We ran r2SCAN+rVV10 on the band of the bend of OH bonded to Hf and Si (mixed with the Si-O stretch of O bonded to Hf and Si; the higher in wavenumber of 2 such; one mode per cell) at the reacting site after the step O-H* + HfCl4 → O-HfCl3* + HCl on (10-10) surface of α-quartz SiO2 bearing 7.6 vicinal silanols per nm² (1.3 nm² surface cell) (remark: not checked against measurements; the product may have lower forms) and found that its IR intensity per cell from the dynamic dipole normal to the surface is 330 km/mol. When HCOOH(ad) → HCOO(ad) + H(ad) on EtCp/Ir(111) (EtCp precoverage 1.2 × 10¹⁴ cm⁻²) (supercell area of 1.61 nm²) is calculated with harmonic transition-state theory on RPBE//rev-vdW-DF2 (remark: the reactant is unbound in this method, so this means little), the log10(k_f/s⁻¹) at 200 °C is 12.1, the log10(k_f/s⁻¹) at 300 °C is 12.3 and the log10(k_f/s⁻¹) at 400 °C is 12.4. We ran ωB97X-D3(BJ) on the entrance-channel complex of the gas-phase Ta(CH3)3Cl2 + Si2H6 → Ta(SiH3)(CH3)2Cl2 + SiH3CH3 silylation (calculated as a singlet) and found that its entropy relative to the separated reactants at 298 K and 1 bar is -130.6 J/(mol K) and its sum of Hirshfeld charges on the atoms of the first reactant is 0.03 e. When a Zn atom (bonded to 4 O at 1.86 to 2.09 Å) in amorphous In-Zn oxide (In:Zn = 2:1) (defect-free, quenched sample 6) is calculated with r2SCAN with semicore states (remark: such values missed their lab check; a learned potential made the glass), the nuclear quadrupole coupling constant C_Q of ⁶⁷Zn is 26.3 MHz. We ran RPBE ΔSCF on r2SCAN+rVV10 geometries on a surface Ta atom (bonded to 5 N, and to N of the adsorbate; 0.6 Å below the adsorbate-free surface's top heavy atom) beside intact adsorbed HNMe2 on clean (100) facet of the cubic polymorph of TaN (distorted structure) (θ = 0.65 nm⁻²) (remark: its lab check passed, but had no case like this; the thin slab distorts; the surface is metastable, as it has a lower form; the slab is probably too thin, so it may be 0.4 eV off) and found that its Ta 4f7/2 core-level shift with respect to the substrate line is -0.14 eV. When monoclinic HfO2, space group P21/c, anion-doped with nitrogen (3.12% of anion sites) and containing 1.56% compensating oxygen vacancies (coherent with the polar phase's (001) plane at 0% biaxial strain, in its own energetically preferred orientation, Hf32O61N2 simulation cell) is calculated with r2SCAN+rVV10 (remark: not checked against measurements), the shortest edge length of the pseudo-cubic unit cell is 5.020 Å, the intermediate pseudocubic lattice parameter is 5.227 Å and the long-axis lattice parameter of the pseudocubic cell is 5.264 Å. When the point defect P_O in bixbyite indium(III) oxide in Ia-3 (+3 charge state, P relaxes to an interstitial-like position next to the vacated site) is calculated with r2SCAN meta-GGA, the P off-site displacement Δr is 1.74 Å. When an interstitial tin impurity in amorphous hydrogenated silicon-rich nitride (SiN:H, 13% H) (electron chemical potential at midgap) is calculated with r2SCAN meta-GGA (remark: not checked against measurements; the glass is a bond-switching model; no lower charge was tried), the most stable charge state is 0.00 e. When an H atom (neighbours Zn at 1.63 Å (which has 3 O), In at 1.89 Å (5 O); nearest O at 2.70 and 2.74 Å) at an O vacancy holding one H (charge -1; as H on metal; the missing O was bonded to 3 In and 1 Zn; nearest metals Zn at 2.1 Å, In at 2.3 Å, In at 2.5 Å, In at 2.5 Å and In at 2.8 Å) in InGaZnO4 (amorphous, low density, 5.53 g/cm³) is calculated with HSE06 on r2SCAN geometries (remark: such values missed their lab check, which had only other elements; a learned potential made the glass; it may ionize in a larger cell; metals trap two of the electrons, and in HSE06 such forms are almost never as stable as charge +1), the ²H quadrupolar coupling constant (C_Q) is 0.078 MHz and the electric-field-gradient (EFG) asymmetry η is 0.20. When gaseous CoCl(tmeda) (name: chloro(tetramethylethylenediamine)cobalt) is calculated with binary-encounter-Bethe (BEB) theory on G0W0 levels//ωB97X-D3(BJ) (remark: not checked against measurements), the electron-impact ionization rate constant (Maxwellian EEDF, T_e = 2 eV) is 2e-15 m³/s, the electron-impact ionization rate constant (Maxwellian EEDF, T_e = 3 eV) is 1e-14 m³/s, the electron-impact ionization rate constant (Maxwellian EEDF, T_e = 5 eV) is 4.9e-14 m³/s and the electron-impact ionization rate constant (Maxwellian EEDF, T_e = 10 eV) is 2.2e-13 m³/s. When a nearest-neighbor Y_Zr–Y_Zr pair in ordered Hf0.5Zr0.5O2 in Pc (polar orthorhombic phase, Hf and Zr in alternate (001) planes, charge -1, spin 1/2, about C1 symmetry, nucleus: Zr with 7 O at 1.98 to 2.27 Å, 3.09 Å from the atom with the most spin) is calculated with r2SCAN on HSE06 geometries (remark: this charge is never the stable one), the quadrupolar coupling constant of ⁹¹Zr is 26.6 MHz and the spin density integrated over the atom's Voronoi cell is -0.005 electrons. We ran r2SCAN meta-GGA on an O atom (bonded to 1 In, 1 Ga and 1 Zn; 3.86 Å from the defect) at an O vacancy (charge +2; the missing O was bonded to 2 Ga and 1 Zn; nearest metals Ga at 1.9 Å, Zn at 2.1 Å, Ga at 2.6 Å, Ga at 3.4 Å and Ga at 3.4 Å) in a-In–Ga–Zn–O with cation ratio In:Ga:Zn = 1:4:1 (remark: such values missed their lab check; a learned potential made the glass; includes a lasting rearrangement of the glass) and found that its ¹⁷O quadrupolar coupling constant C_Q is 5.64 MHz and its electric-field-gradient (EFG) asymmetry η is 0.40.